Computed values

* amorphous In-Ga mixed oxide with a molar In-to-Ga ratio of 2:1, O atom (bonded to 3 In and 1 Ga; 3.28 Å from the defect) at an O vacancy holding one H (charge -1; as H on metal; the missing O was bonded to 2 In and 1 Ga; nearest metals In at 1.4 Å, In at 1.9 Å, Ga at 2.2 Å, In at 3.4 Å and In at 3.4 Å): LAK on r²SCAN geometries (remark: such values missed their lab check; a learned potential made the glass; metals trap two of the electrons, and in HSE06 such forms are almost never as stable as charge +1) ¹⁷O QCC (C_Q) 2.39 MHz
* amorphous InGaZnO_x (In/Ga/Zn molar ratio 5/1/6), O atom (bonded to 4 In; 2.93 Å from the defect) at an O vacancy holding two H (charge 0; as two H on metals; the missing O was bonded to 3 In; nearest metals In at 2.0 Å, In at 2.4 Å, In at 2.5 Å, In at 2.6 Å and In at 3.1 Å): LAK on r²SCAN geometries (remark: such values missed their lab check; a learned potential made the glass; includes a lasting rearrangement of the glass; the sign means little, as η is near 1) ¹⁷O QCC (C_Q) 1.68 MHz
* a-InGaZnO₄ at a low density of 4.75 g/cm³, O atom (bonded to 1 In, 1 Ga and 1 Zn at 1.81 to 2.09 Å), defect-free, quenched sample 4: r²SCAN with semicore states (remark: such values missed their lab check; a learned potential made the glass) ¹⁷O QCC (C_Q) 3.82 MHz
* amorphous In-Zn mixed oxide with a molar In-to-Zn ratio of 1:5, O atom (bonded to 1 In and 3 Zn; 2.87 Å from the defect) at an O vacancy holding one H (charge -1; as H on metal; the missing O was bonded to 4 Zn; nearest metals Zn at 1.8 Å, Zn at 1.9 Å, Zn at 2.4 Å, Zn at 2.6 Å and Zn at 3.2 Å): LAK on r²SCAN geometries (remark: such values missed their lab check; a learned potential made the glass; it may ionize in a larger cell; metals trap two of the electrons, and in HSE06 such forms are almost never as stable as charge +1) ¹⁷O QCC (C_Q) 2.82 MHz